DFT results

compound, system, method, mean strontium–carboxyl oxygen bond length [angstrom], mean bond length ⟨Sr–O_w⟩ [angstrom], number of hydrogen bonds donated to outer-sphere water molecules, number of H-bonds accepted from outer-shell waters
aqueous [Sr(C4H4O6)(H2O)6], "dodecahedral, singlet, ligand bound by 2 carboxyl O, protonated at alcohol O ×2; ligand, in any protonation state: L-tartrate", B3LYP-D4/C-PCM with 12 explicit outer waters, 2.614, 2.668, 9, 7